We ran DFT-PBE on a zinc dopant on a palladium site (Zn$_\text{Pd}$) (12-fold site) in Pd$_5$CdAs (space group P4/mmm) (with 20% zinc) and found that its N(E) within ~0.4 eV of E$_F$ is 0.350 states/eV per atom.